Computed values

With r2SCAN, we obtain for interstitial N in Al5Mo [R-3c] (remark: not checked against measurements) a formation energy relative to the most stable N site in the extreme Al-rich limit, where a native defect has zero formation energy of 0.00 eV, a formation energy relative to the most stable N site in the extreme Mo-rich limit, where a native defect has zero formation energy of 0.00 eV and an E_f − E_f,min for N sites at mid-range chemical potentials of 0.00 eV.
With RPBE ΔSCF on r2SCAN+rVV10 geometries, we obtain for an N atom (bonded to 2 C and Ta; one of 3 alike) of gaseous (tert-butylimido)tris(dimethylamido)tantalum (Ta(NtBu)(NMe2)3) (isolated molecular species) (remark: its lab check passed, but lacked some of these elements) a N 1s BE (vs. E_vac, one-point calibration to experiment) of 403.12 eV and a N 1s core-level shift with respect to N bound to 3 H atoms in gaseous NH3 of -2.40 eV.
With rev-vdW-DF2, we obtain for Ir(acac)(CO)2 adsorbed on Ir(111) (acac: acetylacetonate) a ΔE_ZPE,ads of -0.03 eV, a total net Bader charge summed over the adsorbate atoms of -0.12 e, an adsorbate-induced work function change, one adsorbate per 1.61 nm² of -0.63 eV and a highest-frequency harmonic mode of the adsorbate of 3118 cm^-1.
Calculations on a Ga atom (neighbours O at 1.84, 1.87 and 1.98 Å; nearest metal Ga at 2.86 Å; 1.95 Å from the defect) with the most spin in its sphere at an O vacancy holding one H (charge 0; as H on metal; the missing O was bonded to 2 Ga and 1 Zn; nearest metals Ga at 1.6 Å, Ga at 2.0 Å, Zn at 2.2 Å, Ga at 3.3 Å and Ga at 3.5 Å) in amorphous oxide of Ga and Zn in the atomic ratio 1:1 with HSE06 on r2SCAN geometries (remark: not checked against measurements; a learned potential made the glass; it may ionize in a larger cell; this method's Ga and In couplings were 30 to 70% too small in two measured radicals; the isotropic part lacks core polarization; this form is never the stable one in HSE06) yield a ⁶⁹Ga isotropic hyperfine coupling constant of 3819 MHz, a ⁶⁹Ga principal hyperfine coupling (smallest in magnitude) of 3745 MHz, a principal ⁶⁹Ga HFCC (middle in magnitude) of 3746 MHz and a ⁶⁹Ga HFC tensor principal value of greatest magnitude of 3967 MHz.
With ωB97M-V/SMD//B3LYP-D4 with 12 explicit outer waters and a learned potential's vibrations, we obtain for the aqueous conversion of [Sr(NH3)(OH)(H2O)5]⁺ (pentagonal bipyramidal, singlet) to [Sr(NH3)(OH)(H2O)6]⁺ (square antiprismatic, singlet) (water gained or lost referenced to the liquid) (remark: not checked against measurements; unsure by about 10 kJ/mol) a standard Gibbs free energy change at 25 °C of 6.0 kJ mol⁻¹.
Calculations on barium-doped ZrO2 in the polar Pca2_1 phase, Ba on 3.12% of cation sites with compensating V_O on 1.56% of O sites ((001)-oriented film at -3% epitaxial strain, biaxial, one Zr31BaO63 special quasirandom structure, uniform switching through the Pbcm phase, oxygen ions passing through the cation planes) with r2SCAN+rVV10 yield an average relative displacement of anions and cations on polarization reversal of 0.640 Å and an anion effective charge Z_eff averaged over its displacement of -1.94 e.
Calculations on F diffusing interstitially in A-type lanthanum(III) oxide (path: the lowest for long-range travel within one plane, charge -1) with r2SCAN (remark: not checked against measurements) yield a migration energy E_m at ΔV/V_0 = -1.5% (hydrostatic) of 1.491 eV, a migration energy E_m at ΔV/V_0 = +1.5% (hydrostatic) of 1.022 eV, a migration energy at -2% biaxial strain in the (001) plane of 1.035 eV, a migration energy at +2% biaxial strain in the (001) plane of 1.411 eV, a migration energy at -1% strain under uniaxial stress along [100], most favorable orientation of 1.188 eV and a migration energy at +1% strain under uniaxial stress along [100], most favorable orientation of 1.232 eV.
Calculations on Pca2_1 Hf0.5Zr0.5O2:(Y,Gd) with 6.25% Y and 6.25% Gd on the cation sublattice and 3.12% charge-compensating V_O on the O sublattice (no applied stress, one SQS realization with cell contents Hf14Zr14Y2Gd2O62) with LDA (remark: not checked against measurements) yield a lattice parameter a of 5.202 Å, a b lattice parameter of 5.039 Å and a c-axis lattice parameter of 5.082 Å.
Calculations on Cl on O's site in bixbyite In2O3 [Ia-3] (charge +1, no free-carrier scattering, 1e20 defects/cm³, 300 K, relaxation-time approximation) with PBEsol (partly with r2SCAN force constants) + T-matrix and Boltzmann transport (remark: the same calculation in r2SCAN missed its lab check on dopants that give free carriers; the defect's scattering is probably a little low) yield a cut-off frequency below which phonon modes account for 50% of the lattice heat conduction of 1.4 THz and a mean free path below which phonons carry 50% of the heat of 120 nm.
Calculations on HF-adsorbed β-Si3N4(10-10) (3.0 molecules/nm², initially bare) (surface area of 1.32 nm² per cell) with r2SCAN+rVV10 (remark: a rebuilt layer, which a real surface needn't reach) yield a mean net atomic charge (Bader) of added H with 1 N neighbours of 0.44 e and a d_H-N (avg.), added H bound to 1 N of 1.016 Å.
Calculations on the reaction HfCl4 → HfCl3* + Cl* at a full inhibitor layer of benzenethiol (bound by PhSH → C6H5* + S* + ½ H2; 1.9 per nm²) on Ru (0001), bare (surface cell area 1.57 nm², p = 10 Pa) with transition-state theory on rev-vdW-DF2//r2SCAN+rVV10 (remark: not checked against measurements; a higher saddle may lie on the way; from a constrained structure, not a true saddle; the inhibitors move aside, over an unknown barrier; the product can fall back, so it assumes a further step that takes 1 s; with estimated vibrations) yield a log10 of the net rate per site in s⁻¹ at 150 °C, ignoring competing reactions of -8.4, a log10 of the net rate per site in s⁻¹ at 250 °C, ignoring competing reactions of -9.3 and a log10 of the net rate per site in s⁻¹ at 350 °C, ignoring competing reactions of -9.9.
With PBE0-D3(BJ)//ωB97X-D3(BJ), we obtain for the gas-phase dissociative ionization e⁻ + Mg(NH2)(NEt2) → Mg(NEt2) + NH2⁺ + 2 e⁻ (remark: not checked against measurements) a thermochemical onset at 0 K of 14.52 eV.
Calculations on an amorphous Si2N2O surface (NH2: 1.7 nm⁻², OH: 3.4 nm⁻², NH: 3.4 nm⁻²) with adsorbed HfI4 (adsorbed as the whole molecule, 0.85 per square nanometre) with r2SCAN+rVV10 (remark: not checked against measurements; one small patch, and a learned potential made the glass; the surface is metastable, as it has a lower form; a bond of the surface opens) yield an adsorption energy, defined as E(adsorbate/surface) − E(surface) − E(free adsorbate) of -1.63 eV.
Calculations on Pca2₁ ZrO2 with 12.5% Ti on the cation sites (zero external stress, one special quasi-random Zr28Ti4O64 cell, domain-wall-free switching with interchange of the spacer and polar layers) with r2SCAN+rVV10 (remark: not checked against measurements; the band's highest image may be no saddle; another path to the same state is lower) yield a transition-state energy for polarization switching, relative to the initial polar state of 58.1 meV per formula unit.
Calculations on an O atom (bonded to 3 In and 1 Zn; 3.52 Å from the defect) at interstitial H (charge +1; as a hydroxyl; nearest metals Zn at 2.2 Å, Ga at 2.4 Å, Zn at 2.6 Å, Zn at 2.7 Å and In at 2.7 Å) in non-crystalline InGaZnO4 formed by cooling at 270 kelvin per picosecond with r2SCAN (remark: such values missed their lab check; a learned potential made the glass) yield a C_Q (e²qQ/h) of ¹⁷O of -1.81 MHz and a quadrupole asymmetry parameter η of 0.62.
Calculations on the aqueous cleavage of the Si-O bond of Si(OH)-O at a bridgehead of the cage Si(OSiH2O)3SiH (a cluster model of SiO2) by F⁻ (associative attack at 1 molar etchant, with 3 more water molecules included explicitly) with LC-ωPBE-D3(BJ)/SMD//B3LYP-D4 (remark: this method missed its lab check) yield a largest free energy barrier at 25 °C measured from the reactants or any preceding minimum of 67.6 kJ mol⁻¹ and a log10 of the Eyring rate constant per bond (s⁻¹) at 25 °C and 1 M etchant of 1.0.